{"compound": "cubic ScAl intermetallic", "space_group": "Pm-3m", "system": "Re solute, rich limits from the elemental reference phases or the onset of spontaneous vacancy formation, neglecting secondary compound phases", "method": "PBEsol on r2SCAN geometries", "remark": "the same calculation in r2SCAN missed its lab check; this route is in doubt", "equilibrium activation energy of diffusion by Sc vacancies, from its most stable site (Sc-rich) [eV]": 5.34, "equilibrium activation energy of diffusion by Sc vacancies, from its most stable site (Al-rich) [eV]": 2.54}